Calculated properties

With DFT-r2SCAN, we obtain for sodium metaborate (#176) a net magnetization of 0.00 μB/atom.
With derived from AMSET without the carriers' screening of phonons (r2SCAN's bands fitted to HSE06's, with spin-orbit coupling), and from the phonons' Boltzmann equation (r2SCAN), we obtain for AgCu2Sc3Se6 (#12) an n-type zT_max at 900 K with κ_lat extrapolated from 300 K of 1.69.
With r2SCAN+rVV10, we obtain for LiCuAs3P (#4) a crystal density of 4.75 g/cm^3, a decomposition energy (negative if stable) of 50 meV/atom and a cohesive energy of 3.28 eV per atom.
With DFT-HSE06, we obtain for LaBiMgSiO6 (#4) a net magnetization of 0.00 μB/atom.